First-principles data

At the r2SCAN level, an O atom (bonded to 1 In and 2 Ga; 3.74 Å from the defect) at interstitial H (charge -1; as H on metal; nearest metals In at 1.7 Å, Ga at 1.8 Å, Ga at 2.5 Å, Zn at 3.1 Å and Ga at 3.4 Å) in amorphous oxide with a metal composition of In:Ga:Zn = 1:2:1 (remark: such values missed their lab check; a learned potential made the glass; usually not the lowest form at this charge; includes a lasting rearrangement of the glass) shows a ¹⁷O quadrupole coupling constant (C_Q) of 3.91 MHz and an electric-field-gradient (EFG) asymmetry η of 0.70.